Calculated properties

When the reaction SiH2* → SiH* + H* (decomposition of an adsorbed fragment; the group's H moves to a surface Si atom that is bonded to its site) bridging neighbouring atoms of two dimers in one row (Si and Ge) on otherwise clean silicon (001)-(2×1) surface (2.36 nm² supercell) is calculated with r2SCAN+rVV10 (remark: a state with two lone dangling bonds may have a lower, spin-polarized form), the r(H-Si), bond formed, in the product geometry is 1.49 angstrom.